Computed values

a-SiO2 slab with 4.1 surface OH per nm², reaction O-H* + RuCpEt(CO)2 → O-RuEt(CO)2* + CpH (RuCpEt(CO)2 = dicarbonyl(cyclopentadienyl)(ethyl)ruthenium), 1.45 nm² cell by r2SCAN+rVV10 (remark: one patch of a glass that a learned potential made; the reference surface relaxed to a lower form; the slab has a lower form) -> Bader charge of the reacting O atom at the transition state -1.52 e, Bader charge of the reacting H atom at the transition state 0.27 e, Bader charge of the reacting Ru atom at the transition state 0.87 e